Computed values

PBE predicts that PdAuAgIn (F-43m) (+1.5% equibiaxial strain in (111), other strain components zero) has a density of states within about 0.2 eV of the Fermi energy of 0.316 states/eV per atom and a Fermi velocity averaged over the Fermi surface of 11.78 10⁵ m/s.
optB86b-vdW predicts that CrBr3 (R-3) has a magnetic moment of 0.75 μB per atom. As measured, CrBr3 (R-3) has a saturation moment per atom of 0.75 μB (extrapolated to 0 K).
rev-vdW-DF2 gives ordered W0.5Mo0.5STe (Cm) (+1.5% equibiaxial strain in (100), other strain components zero) a calculated E_g (direct) of 1.000 eV.
PBEsol gives a two-dimensional structure of ordered ReS1.5Se0.5 (remark: doubtful) a work function of 4.32 eV.